Computed values

Sr4HgCdGe2 in R-3m, (11-20) biaxial strain, ε = -2% / SevenNet-l3i5 (machine-learned potential) / volume: 29.8 Å³ per atom